{"formula": "Rb4CaCd3Cl12", "sg": "Im-3m", "xc": "SevenNet-l3i5+D3(BJ) (machine-learned potential)", "formation energy [eV/atom]": -1.79}
{"formula": "Pd2Si", "sg": "P-62m", "measured": "formation enthalpy -240 kJ/mol, or -0.828 eV/atom (298 K)", "xc": "PBE", "formation energy [eV/atom]": -0.68}
{"formula": "GaAlTeO6", "sg": "#113", "xc": "SevenNet-l3i5 (machine-learned potential)", "formation energy [eV/atom]": -1.80}
{"formula": "In4Se3S", "sg": "#156", "xc": "PET-OMat-S+D3(BJ) (machine-learned potential)", "formation energy [eV/atom]": -0.51}
{"formula": "L12 Zr3Al", "xc": "PBEsol", "formation energy [eV/atom]": -0.32}
{"formula": "La4HfZr2O12", "sg": "#148", "xc": "PBE", "remark": "doubtful: it includes the strain energy of another functional's geometry", "formation energy [eV/atom]": -3.53}
{"formula": "Ge2Sb2S5", "sg": "#8", "xc": "LDA", "formation energy [eV/atom]": -0.29}
{"formula": "LaFeSi", "sg": "#129", "xc": "PBE", "remark": "doubtful: it includes the strain energy of another functional's geometry", "formation energy [eV/atom]": -0.58}
{"formula": "Bi2Sb2Se3S3", "case": "two-dimensional crystal", "xc": "MACE-MPA-0 (machine-learned potential)", "formation energy [eV/atom]": -0.31}
{"formula": "CdGeBi2", "sg": "#115", "xc": "SCAN", "remark": "doubtful: it includes the strain energy of another functional's geometry", "formation energy [eV/atom]": 0.20}
{"formula": "TaTi3Ge2Si6", "sg": "#5", "xc": "PBEsol", "remark": "doubtful: it includes the strain energy of another functional's geometry", "formation energy [eV/atom]": -0.59}
{"formula": "ZnSiP2", "sg": "#160", "measured": "ZnSiP2 (I-42d): formation enthalpy -123.9 kJ/mol", "xc": "PET-OMat-S (machine-learned potential)", "formation energy [eV/atom]": -0.21}
{"formula": "Ni5Cu", "sg": "#8", "xc": "PBEsol", "remark": "doubtful: it includes the strain energy of another functional's geometry", "formation energy [eV/atom]": 0.06}
{"formula": "WMo2S6", "sg": "#8", "xc": "vdW-DF-cx", "remark": "doubtful: it includes the strain energy of another functional's geometry", "formation energy [eV/atom]": -1.03}
{"formula": "MoP2", "sg": "#12", "xc": "SevenNet-l3i5 (machine-learned potential)", "formation energy [eV/atom]": -0.59}
{"formula": "Mo3TeSe5", "case": "two-dimensional crystal", "xc": "PET-OMAD-S (machine-learned potential)", "formation energy [eV/atom]": -0.62}
{"formula": "Zn6GaAl3O12", "sg": "#8", "xc": "r2SCAN+D3(BJ)-ATM", "remark": "doubtful: it includes the strain energy of another functional's geometry", "formation energy [eV/atom]": -2.19}
{"formula": "TiNbS4", "sg": "#65", "xc": "SevenNet-l3i5 (machine-learned potential)", "formation energy [eV/atom]": -1.02}
{"formula": "Zn2SeTe", "sg": "#31", "xc": "PBEsol", "formation energy [eV/atom]": -0.51}
{"formula": "AuGaGeTe4", "sg": "#82", "xc": "MACE-MPA-0 (machine-learned potential)", "formation energy [eV/atom]": -0.19}
{"formula": "Ta2AsPO10", "sg": "C2", "xc": "PBE", "formation energy [eV/atom]": -2.20}
{"formula": "TiNb2MoN4", "sg": "#187", "xc": "PBEsol", "remark": "doubtful: it includes the strain energy of another functional's geometry", "formation energy [eV/atom]": -1.37}
{"formula": "beta-Zn2V2O7", "sg": "C2/m", "xc": "PBEsol", "formation energy [eV/atom]": -2.06}
{"formula": "CuSnO2", "sg": "P4mm", "xc": "vdW-DF2", "remark": "doubtful: it includes the strain energy of another functional's geometry", "formation energy [eV/atom]": -0.96}